{"formula": "In7GaAs4Sb4", "sg": "No. 6", "case": "Te atom occupying an As lattice site (site 4 of 4), site fraction 1/8", "xc": "optB86b-vdW", "remark": "doubtful: it includes the strain energy of another functional's geometry", "substitutional energy [eV]": -0.06}
{"formula": "TiNbGe", "sg": "No. 129", "xc": "r2SCAN meta-GGA", "volume [A^3/atom]": 16.3}
{"formula": "MgGa2HfO6", "sg": "No. 146", "case": "neutral Mg on the Ga site (site 1 of 2), 40-atom supercell", "xc": "DD-PBE0", "calculated ε(lowest unoccupied) − ε(highest occupied) [eV]": 0.000, "total magnetization of the cell [μ_B]": 1, "maximum local spin moment [μ_B]": 0.130}
{"formula": "SrNi2Si2", "sg": "No. 139", "xc": "HISS", "density of states within about 0.4 eV of the Fermi energy [states/eV per atom]": 0.420}
{"formula": "Au4Al", "sg": "No. 65", "case": "(0 1 0)-oriented surface, 9.7 Å thick layer", "xc": "r2SCAN meta-GGA", "mean nearest-neighbour distance [Å]": 2.601, "film thickness (nucleus to nucleus) [Å]": 7.921, "closest atom–atom distance [Å]": 2.567}
{"formula": "YPo", "sg": "No. 225", "case": "(0 0 1)-oriented surface, 15.6 Å thick layer", "xc": "r2SCAN+rVV10", "E_surf [J/m²]": 0.27}
{"formula": "V4O2HF7", "sg": "No. 1", "xc": "r2SCAN meta-GGA", "mean bond length at the H site for 2-fold coordination [Å]": 1.816}
{"formula": "RhAu2Zn3", "sg": "No. 123", "case": "(1 1 0)-oriented surface, 8.6 Å thick layer", "xc": "r2SCAN meta-GGA", "calculated energy band gap [eV]": 0.00}
{"formula": "Ti4AuAsN2", "sg": "P-6m2", "xc": "GGA-PBEsol", "E_f [eV per atom]": -1.33}
{"formula": "double perovskite Sr2GdRuO6", "case": "neutral Gd on the Sr site, 40-atom supercell", "xc": "GGA-PBEsol", "remark": "not the ground state", "average outward displacement of the defect's nearest neighbors [Å]": -0.136, "maximum atomic displacement in the host lattice [Å]": 0.252}
{"formula": "ZrSn2TiTe8", "sg": "C2/m", "xc": "HSE06+D3(BJ)", "calculated energy band gap [eV]": 0.00}
{"formula": "YScZn6", "sg": "P4/mmm", "case": "neutral Zn vacancy (next to 2 Sc, 4 Y and 8 Zn), 32-atom cell", "xc": "HSE06 hybrid DFT", "density of states within about 0.4 eV of the Fermi energy [states/eV per atom]": 0.265}